First-principles data

compound & space group & theory & remark & result \\
\hline
YTa3N6 & P21/m & r2SCAN meta-GGA & - & electron effective mass for density of states calculations 1.2 m_e; N$_C$ (300 K) 3.2e+19 cm^-3; gap to the next-higher conduction band 0.57 eV; effective hole mass 0.79 m_e; density of states effective mass of holes 1.3 m_e; N$_v$ at 300 K 3.6e+19 cm^-3 \\
HfPd6Al5 & Immm & r2SCAN meta-GGA & - & ε$_1$ at 633 nm -3.6; Im(ε) at 633 nm 14 \\
RhCoLaAs$_2$ & P4/nmm & r2SCAN meta-GGA & metallic, and in good metals electrons carry most of the heat & bulk modulus divided by modulus of rigidity 1.89; v$_l$ 5.31 km/s; S-wave velocity V$_S$ 2.96 km/s; average elastic wave velocity v$_m$ 3.30 km/s; θ$_D$ 379 K; minimum lattice contribution to the thermal conductivity 0.93 W/m·K \\
V3Co3Ga2 & Pn-3m & r2SCAN meta-GGA & - & principal component of the electric field gradient at the cobalt site -2.70 ×10²¹ V/m²; electric field gradient asymmetry η at the cobalt nucleus 0.00; unsigned quadrupole coupling constant (QCC) of Co 27.5 MHz; highest nuclear quadrupole resonance frequency of cobalt 5.88 MHz; principal component of the electric field gradient at the gallium site -3.43 ×10²¹ V/m²; electric field gradient asymmetry η at the gallium nucleus 0.00 \\
SnFeRb$_2$Br$_6$ & Immm & r2SCAN+U+rVV10 & - & conduction-band effective mass 1.20 m_e \\
Dy$_4$BIBr$_4$ & C2/m & r2SCAN+rVV10 & - & mean atoms-in-molecules (AIM) charge on Dy 1.56 e; mean atoms-in-molecules (AIM) charge on B -2.41 e; mean atoms-in-molecules (AIM) charge on I -0.76 e; mean atoms-in-molecules (AIM) charge on Br -0.77 e \\
Na2Ba3Pd & Cmmm & r2SCAN meta-GGA & - & volume 47.8 A^3/atom \\
V3ZnC2 & P63/mmc & r2SCAN meta-GGA & metallic, and in good metals electrons carry most of the heat & electronic contribution to the thermal conductivity at 300 K (Wiedemann–Franz law) 19 W/m·K; bulk modulus divided by modulus of rigidity 1.44; v$_l$ 7.81 km/s; S-wave velocity V$_S$ 4.69 km/s; average elastic wave velocity v$_m$ 5.19 km/s; θ$_D$ 697 K; minimum lattice contribution to the thermal conductivity 1.9 W/m·K \\
MnZn$_4$S$_5$ & Cm & r2SCAN meta-GGA & - & E(VB) − E(VB−1) in the spin channel of the valence-band maximum 0.13 eV \\
Rb2Cd2PoO6 & C2/m & r2SCAN shifted to the HSE06 gap & - & static refractive index n(0) 1.89; high-frequency dielectric constant ε$_∞$ 3.58; 589 nm refractive index 1.96; birefringence in the long-wavelength limit 0.081; birefringence (λ = 589 nm) 0.092; threshold energy for direct absorption of 1 per micrometer 3.09 eV \\
C$_{18}$H$_{18}$S$_4$ & P2$_1$/c & r2SCAN+rVV10 & - & formation energy relative to the convex hull 139 meV per atom; atomisation energy per atom 4.83 eV per atom; ρ 1.50 g/cm3 \\
Cu$_3$MgY$_2$ & P-3m1 & r2SCAN meta-GGA & - & heat of formation -0.18 eV per atom \\
Ba$_2$GeSb$_2$ & P2$_1$/c & r2SCAN+rVV10 & - & volume 36.3 A^3/atom \\
SrGaGe2 & P-3m1 & r2SCAN meta-GGA & - & unsigned quadrupole coupling constant (QCC) of Ga 13.8 MHz; highest nuclear quadrupole resonance frequency of gallium 6.88 MHz \\
Ag2HgSnTe2Se2 & C2 & GW (G₀W₀@HSE06) & - & quasiparticle weight at the valence band maximum 0.72; Z factor at the conduction band edge 0.74 \\
SrGdAgTe2Se & Cmcm & r2SCAN+rVV10 & - & formation energy relative to the convex hull 16 meV per atom; atomisation energy per atom 4.38 eV per atom; ρ 6.60 g/cm3; SOC-corrected formation energy -1.518 eV per atom \\